Computed values

The removal of one surface atom as H2O(g) on initially adsorbate-free β-Ga₂O₃(010) surface in a rearranged configuration, at an adsorbed HCl loading of 7.3/nm² (lateral cell area of 1.37 nm²) was studied in RPBE//r²SCAN+rVV10 (remark: not checked against measurements; a rebuilt layer, which a real surface needn't reach; an upper bound), where its removal energy (at the easiest site found, with any ligands taken from the surface) equals 0.95 eV. Within optB88-vdW//r²SCAN+rVV10, the reaction [C5H7O2]* + Hf(NEtMe)4 → NEtMe* + [C5H7O2]Hf(NEtMe)3 (Hf(NEtMe)4 = tetrakis(ethylmethylamido)hafnium) at a full inhibitor layer of acetylacetone (enol) (bound by Hacac + NH2* → C5H7O2* + NH3; 3.4 per nm²) on amorphous Si₃N₄ with 4.3 NH₂ and 4.3 NH per 100 Å² of surface (lateral cell area: 1.16 nm²) (remark: not checked against measurements; from a constrained structure, not a true saddle; its edge-sharing tetrahedra may be unusually reactive; one patch of a glass that a learned potential made; other bonds change too; the slab has a lower form) is found to have a transition-state energy (relative to the separated reactants) of 4.68 eV and an activation barrier (from the adsorbed state) of 5.80 eV. Within hybrid DFT (HSE06), wurtzite AlN with Mg on 16.7% of the cation sites and Hf on 16.7% of the cation sites (stress-free, one quasi-random Al32Mg8Hf8N48 cell, single domain) (remark: not checked against measurements) is found to have an elastic constant C11 of 312 GPa, an elastic constant C12 of 139 GPa, an elastic constant C13 of 122 GPa, an elastic constant C33 of 228 GPa and an elastic constant C44 of 102 GPa. the gas-phase dissociative ionization e⁻ + Fe(CO)(NO)2 → Fe(CO)(NO) + NO⁺ + 2 e⁻ was studied in ωB97M-V//ωB97X-D3(BJ) (remark: not checked against measurements; spin-contaminated), where its thermochemical threshold energy at 0 K equals 11.17 eV. Within r²SCAN+rVV10 on rescaled r²SCAN geometries, the Sᵢ defect in AlTi [P4/mmm, tetragonal] (at 1 bar S₂, assuming no compound formation) (remark: not checked against measurements; run without spin, though r2SCAN would give the crystal moments; beyond the dilute limit, so only a formal value) is found to have a log10 of the solubility in S atoms per host atom (100 °C) of -1.3. the reaction Ni(dmap)2* + H* → Ni(dmap)* + Hdmap* on Al/Ni-terminated NiAl(110) (Hdmap: 1-dimethylamino-2-propanol, dmap: 1-dimethylamino-2-propoxide) was studied in r²SCAN+rVV10//rev-vdW-DF2 (remark: the same calculation in rev-vdW-DF2 missed its lab check; a lower path, on which other bonds change too, may exist; only an estimate, as no saddle converged), where its activation barrier from the separately adsorbed reactants equals 1.07 eV. the gas-phase metathesis of ScCl₃ with SiH₃N(CH₃)₂ to form Sc(N(CH₃)₂)Cl₂ and SiH₃Cl was studied in PW6B95-D3(BJ)//ωB97X-D3(BJ) (remark: not checked against measurements), where its reaction enthalpy at 298 K equals 37.2 kJ/mol. Within CCSD(T)//ωB97X-D3(BJ), the gas-phase dissociative ionization e⁻ + ZrMeCl2 → ZrMeCl⁺ + Cl + 2 e⁻ (remark: not checked against measurements) is found to have a thermochemical threshold energy at 0 K of 12.09 eV. Si on Hf's site in monoclinic HfO2 [P21/c] was studied in DFT (r2SCAN), where its distance from the Si atom to its nearest neighbour, O (charge -2) equals 1.78 Å and its displacement of the Si atom from the lattice site (charge -2) equals 0.47 Å. Within LAK on r²SCAN geometries, a Zn atom (bonded to 4 O; 3.83 Å from the defect) at interstitial H (charge +1; as a hydroxyl; nearest metals Zn at 2.4 Å, Zn at 2.5 Å, In at 2.6 Å, Ga at 2.9 Å and In at 3.0 Å) in amorphous InGaZnO4 (cooled at 3 K/ps) (remark: such values missed their lab check; a learned potential made the glass; includes a lasting rearrangement of the glass) is found to have a quadrupole coupling C_Q of ⁶⁷Zn of -25.2 MHz. Within ωB97X-D3(BJ), gaseous IrF5 (remark: a ground state's spin is unsure) is found to have a dipole moment of 1.39 D. Et2O adsorbed on α-cristobalite SiO2(101) with 4.9 single silanols per nm² (intact molecule, surface coverage 0.61 nm^-2) was studied in RPBE-D3//r²SCAN+rVV10 (remark: the same calculation in r2SCAN+rVV10 missed its lab check), where its adsorption energy (negative if bound) equals -0.72 eV. Within ωB97M-V//ωB97X-D3(BJ), the gas-phase dissociative ionization e⁻ + BMe2(OMe) → BMe(OMe)⁺ + CH3 + 2 e⁻ (remark: not checked against measurements) is found to have a thermochemical threshold energy at 0 K of 10.01 eV. Within PBE0-D3(BJ)//ωB97X-D3(BJ), the gas-phase dissociative ionization e⁻ + BH(NMe3) → B(NMe3)⁺ + H + 2 e⁻ (remark: not checked against measurements; a ground state's spin is unsure) is found to have a thermochemical threshold energy at 0 K of 8.81 eV. Within r²SCAN molecular dynamics, the recoil ejection of Cu from the surface of pristine copper (110) surface (kick 25° from the outward normal at a random open azimuth to the Cu atom, which has 7 Cu-Cu bonds to the surface and is outermost, 0.72 nm² cell at 0 K, one trajectory after a recoil of 6.516 eV) is found to have a magnetic moment within the Cu's atomic spheres (at 13.26 fs) of 0.00 μB, a magnetic moment within the Cu's atomic spheres (at 26.16 fs) of 0.00 μB, a magnetic moment within the Cu's atomic spheres (at 42.32 fs) of 0.00 μB, a magnetic moment within the Cu's atomic spheres (at 57.3 fs) of 0.00 μB, a magnetic moment within the Cu's atomic spheres (at 78.98 fs) of 0.00 μB and a magnetic moment within the Cu's atomic spheres (at 102.49 fs) of 0.00 μB. Within r²SCAN with half a core hole, an O atom (neighbours Zn at 1.98 Å (which has 5 O), In at 2.08 Å (5 O), In at 2.18 Å (6 O), Zn at 2.38 Å (5 O)) in amorphous In-Ga-Zn oxide (In:Ga:Zn = 5:1:6) (defect-free, quenched sample 1, 1 eV broadening, energy scale calibrated to ZnO's measured peak) (remark: not checked against measurements; a learned potential made the glass) is found to have a peak cross-section of the O K-edge absorption (1st of 3 peaks) of 1.02 Mb, a peak cross-section of the O K-edge absorption (2nd of 3 peaks) of 0.86 Mb and a peak cross-section of the O K-edge absorption (3rd of 3 peaks) of 0.52 Mb.